| Compound | Space group | System | Functional | Remark | Result |
|---|---|---|---|---|---|
| NaZnAsO4 | I-4 | -2% uniaxial strain along [100] | HSE06+BSE | - | binding energy of the lowest direct exciton 0.809 eV; energy of the lowest bright exciton 4.477 eV; refractive index at 589 nm with excitons 1.774 |
| GaInO3 II | - | - | DFT (PBEsol) | without LO-TO splitting | highest zone-center phonon frequency 650 cm-1 |
| ordered Sr5Mg0.5Cd0.5 | #139 | - | DFT (PBEsol) | - | formation energy -0.1 eV/atom |
| Bi2MgO6 | #162 | - | MS-PBEl | - | mean electron effective mass 0.18 m_e |
| InLaS2 | #38 | - | PET-OMAD-S (machine-learned potential) | - | lowest optical phonon at the zone centre (negative if imaginary) 22.89 cm⁻¹ |
| Ti2WTaS8 | #156 | - | r2SCAN+D3(BJ) | - | volume 19 Å³/atom |
| Ba2CaCl6 | P-62m | on the lattice of Ba2SrCl6 | r2SCAN meta-GGA | without LO-TO splitting | highest zone-center phonon frequency 227 cm-1 |
| BaSr2O3 | Immm | - | rigid-ion Morse (force field) | - | volume 18 Å³/atom |
| Pb2AlNaO6 | #146 | - | MS-PBEl | - | computed band gap 0.7 eV |
| Al6P5As | #21 | [010] axis strained by +2.4%, remaining dimensions unchanged | BEEF-vdW | - | computed smallest direct gap 1.751 eV |
| PoSe2 | #12 | - | PET-MAD-S 1.6+D3(BJ) (machine-learned potential) | without LO-TO splitting | highest zone-center phonon frequency 167 cm-1 |
| CdSnSe2 | #59 | same cell size and shape as SnZnSe2 | optPBE-vdW | - | density of states within about 0.2 eV of the Fermi level 0.037 states/eV per atom |
| HfIrCuAl | F-43m | - | HSE06 hybrid DFT | - | density of states within about 0.2 eV of the Fermi level 0.518 states/eV per atom; mean Fermi velocity 4.852 10⁵ m/s; shear modulus (Hill average) 44.35 GPa; Young's modulus (Hill average) 123.1 GPa; elastic constant C11 220.8 GPa; elastic constant C12 163.7 GPa |
| LaSc2F3At6 | Cm | on the lattice of LaY2F3At6 | r2SCAN+D3(BJ) | doubtful: a control may not isolate what it is meant to, or may not be quite as described; without LO-TO splitting | highest zone-center phonon frequency 284 cm-1 |
| Ca3SeC3 | #187 | - | HSE06 hybrid DFT | - | computed smallest direct gap 2.796 eV |
| SrSbS2Cl | C2/m | - | HSE06 hybrid DFT | - | computed smallest direct gap 2.225 eV |
| Rh5Cd | P4/mmm | +2.4% uniaxial strain along [110] | HSEsol | - | computed band gap 0.0 eV |
| Y6PdPtAg4 | I4/mmm | - | HSE06 hybrid DFT | - | computed band gap 0.0 eV |
| CuAgBaAs2 | #119 | - | r2SCAN+SOC | - | volume 22 Å³/atom |
| SiSeS | #24 | - | r2SCAN meta-GGA | - | highest zone-centre vibration of the computed cell 531.1 cm⁻¹; energy of mixing from SiS2 and SiSe2 in the I-42d structure 7.216 meV/atom |
| Zn2Ru2Nb3Hf | #107 | - | DFT-LDA | - | density of states within about 0.4 eV of the Fermi level 0.811 states/eV per atom |
| Ti3C2Sn MAX phase | P63/mmc | - | DFT-LDA | - | density of states within about 0.4 eV of the Fermi level 0.327 states/eV per atom |
| CuPtMg2 | #123 | - | DFT-LDA | doubtful | density of states within about 0.2 eV of the Fermi level 0.313 states/eV per atom; mean Fermi velocity 8.671 10⁵ m/s |
| PbSnSeTe | #26 | - | rVV10 | - | lattice constant a 4.523 Å; lattice constant b 4.561 Å; lattice constant c 12.54 Å; density 6.837 g/cm³; mean distance to the nearest neighbour 2.905 Å |
| CuYTe2 | R3m | - | evGW@r2SCAN | - | computed smallest direct gap 1.205 eV |
| ScSb2O4Cl | P4/mmm | - | DFT (PBEsol) | - | hole mass (harmonic mean over directions) 0.675 m_e; shear modulus (Hill average) 52.31 GPa; Young's modulus (Hill average) 132.1 GPa; elastic constant C11 207.9 GPa; elastic constant C12 127.7 GPa |
| Ge2BiInTe5 | #8 | - | B1WC | - | computed band gap 0.8 eV |
| kesterite-type ZnCu2GeSe4 | - | - | HLE17 | - | hole mass (harmonic mean over directions) 0.279 m_e |
| TaPd2Ni | P4/mmm | -2.4% biaxial strain in the (001) plane | r2SCAN meta-GGA | - | volume 14 Å³/atom |
| Ga4Zn2InMgBa2 | #21 | - | HSE06 hybrid DFT | - | computed band gap 0.0 eV |
| FeV2NbTi2 | #12 | - | DFT-LDA | doubtful: the average over energy may be far from the value at the Fermi level itself, and can even change the other way | density of states within about 0.2 eV of the Fermi level 0.885 states/eV per atom |
| Li4Zr2Se3S3 | Cm | - | DFT (PBEsol) | - | hole mass (harmonic mean over directions) 0.597 m_e |